Compound & Symmetry & System & Functional & Remark & Result \\
\hline
Ag$_3$In & - & slab cut parallel to the (10-10) plane, ca. 8 Å thick, outermost indium exchanged for tin & PBEsol & - & vacuum work function 4.2 eV \\
W2S3Se & P-6m2 & neutral W vacancy (site 3 of 3), 36-atom cell, from the pure elements & optB88-vdW & doubtful: it includes the strain energy of another functional's geometry & formation energy 5.8 eV \\
Al$_2$InGa$_9$Se$_3$S$_9$ & P31m & - & MACE-MPA-0+D3(BJ) (machine-learned potential) & - & mean atomic volume 23 Å³ per atom \\
CsRbSnI6 & F-43m & - & PBE & - & calculated energy gap 0.1 eV \\
Mg$_4$SnSi$_3$N$_8$ & C2 & $\mathrm{Ge_{Si}}$ (site 2 of 2), substitution level 1/6 & PBE & - & unit-cell parameter a 6.652 Å; cell length b 8.507 Å; c lattice constant 6.658 Å; average distance from the impurity site to the 4 nearest atoms 1.903 Å; lattice volume change on a per-atom basis 1.380 % \\
Ge$_4$SnSiN$_8$ & P1 & - & PBE & - & static dielectric constant ε$_0$ 13 \\
HfTiS$_2$Se$_2$ & P-3m1 & - & LDA & - & density of electronic states g(E) within roughly 0.4 eV on either side of the Fermi level 0.261 states/eV per atom \\
zinc blende SiGe(110) slab & F-43m & slab thickness 9.8 Å, H-passivated & PW91 & - & electron affinity (EA) 3.5 eV \\
Al$_2$PAs & R3m & $\mathrm{Zn_{Al}}$ (next to 1 As and 3 P), in-plane biaxial strain of +4.5%, (0001) orientation (pseudocubic {111}), 1-in-14 substitution & PBE & - & calculated width of the largest electronic gap close to E$_F$ 1.126 eV; calculated energy separation between the highest filled and lowest empty states 0.000 eV \\
GaSb(100) slab & I-4m2 & slab thickness = 13.6 Å & r2SCAN & - & E$_{surf}$ 0.4 J/m2 \\
Ni$_2$Ge(010) slab & Pnma & slab thickness = 5.7 Å & PBEsol & - & average nearest-neighbour interatomic distance 2.360 Å; height difference between the highest and lowest nuclei in the film 4.105 Å; shortest nearest-neighbor distance 2.332 Å \\
SnGe$_3$Si$_2$N$_8$ & Pm & $\mathrm{B_{Ge}}$ (site 1 of 3), substitution level 1/6 & PBEsol & - & unit-cell parameter a 7.827 Å; cell length b 3.032 Å; c lattice constant 7.983 Å; average distance from the impurity site to the 4 nearest atoms 1.588 Å; lattice volume change on a per-atom basis -3.797 % \\